Computed values

dissociation of adsorbed cyclo[C(CH(CH3)2)CH2CH2CH(CH3)CH2CH2] into cyclo[C(CH(CH3)2)CH2CH2CH(CH3)CH2CH]* and H* on Ru(10-15) was studied in optB88-vdW//rev-vdW-DF2 (remark: not checked against measurements), where its ΔE_rxn (species adsorbed separately) equals -0.69 eV. Within r2SCAN+rVV10, the reaction Si-N + H2O → Si-OH + H-N of one molecule with one Si-N bond in amorphous SiN:H containing 20 at.% hydrogen (modeled as Si44N62H26) (for one 1.74 Å bond chosen for a low-energy transition state, attacked Si bonded to 4 N, leaving N bonded to 1 H and 2 Si at 115° and 124° to that bond) (remark: this method missed its lab check on reaction energies; the glass is a bond-switching model; the attacked bond doesn't fully break) is found to have a ΔE_rxn (vs. free molecule + empty glass, negative = favourable) of -0.90 eV. The reaction H2O(g) → OH* + H* (dissociative adsorption; OH goes to the Si atom and H to the Ge atom) at neighbouring atoms of two dimers in one row (bare Si and bare Ge) on clean (001) surface of silicon with 2×1 periodicity (surface cell area 2.36 nm²) was studied in RPBE//r2SCAN+rVV10 (remark: not checked against measurements; the path was followed in a higher electronic state), where its overall reaction energy, from the separated reactants to the product equals -1.29 eV. the surface reaction H2* + I* → HI* + H* on the N/Ti-terminated TiN(100) surface was studied in rev-vdW-DF2 (remark: not checked against measurements), where its ΔE_rxn (species adsorbed separately) equals 1.85 eV. The reaction Si-O + NH3 → Si-NH2 + H-O of one molecule with one Si-O bond in porous OSG (SiCOH) with CH3/Si = 2/3 (Si27C18O45H54 cell) (a single 1.64 Å bond, picked for its low TS energy, between the attacked Si (bound to 3 O, 1 C) and the leaving O (bound to 2 Si, bond angle 131°)) was studied in r2SCAN on r2SCAN+rVV10 geometries (remark: the same calculation in r2SCAN+rVV10 missed its lab check on reaction energies; the glass is a bond-switching model), where its ΔE_rxn (vs. free molecule + empty glass, negative = favourable) equals 0.48 eV. the fragmentation of adsorbed Ti(CH2)(CH3) into Ti(CH3) and CH2 adspecies on Si-terminated TiSi2(111), Strukturbericht C54 was studied in rev-vdW-DF2 (remark: this method puts whole depositions too far uphill), where its ΔE_rxn (species adsorbed separately) equals 0.02 eV. Within optB88-vdW//rev-vdW-DF2, the bond-breaking step that turns adsorbed C2H5 into adsorbed C2H4 plus hydrogen adatom on Si/Ti-terminated Ti5Si3(0001) (remark: not checked against measurements; the program warned about an electronic state) is found to have a ΔE_rxn (species adsorbed separately) of -0.70 eV. Within RPBE//rev-vdW-DF2, CH3CCHC(CH3)O* + O* formation from acetylacetonate (acac*) on Al/Ir-terminated IrAl(110) (acac: acetylacetonate) (remark: not checked against measurements) is found to have a ΔE_rxn (species adsorbed separately) of -0.28 eV. AlH(ads) → Al(ads) + H(ads) on Al3Ta(110) (Al termination) was studied in optB88-vdW//rev-vdW-DF2 (remark: this method puts whole depositions too far uphill), where its ΔE_rxn (species adsorbed separately) equals -0.10 eV. Within r2SCAN+rVV10//rev-vdW-DF2, the reaction NbBr* + H* → Nb* + HBr* on Si-terminated NbSi2(10-12) (remark: this method puts whole depositions too far uphill; the surface itself rearranges) is found to have a ΔE_rxn (species adsorbed separately) of 2.49 eV. The reaction N-H* + RuCpEt(CO)2 → N-RuEt(CO)2* + CpH (RuCpEt(CO)2 = dicarbonyl(cyclopentadienyl)(ethyl)ruthenium) at a full inhibitor layer of acetylacetone (enol) (bound by Hacac + NH2* → C5H7O2* + NH3; 3.4 per nm²), less one molecule per cell, on a-Si3N4 with 4.3 NH2/nm² and 4.3 NH/nm² (1.16 nm² surface unit cell) was studied in r2SCAN+rVV10 (remark: not checked against measurements; its edge-sharing tetrahedra may be unusually reactive; one patch of a glass that a learned potential made; the slab has a lower form), where its E(adsorbed products) − E(separated reactants) equals 1.38 eV. the reaction AlCl3F* → AlCl2F* + Cl* on Al/Rh-terminated RhAl(110) was studied in rev-vdW-DF2 (remark: this method puts whole depositions too far uphill), where its ΔE_rxn (species adsorbed separately) equals -0.30 eV.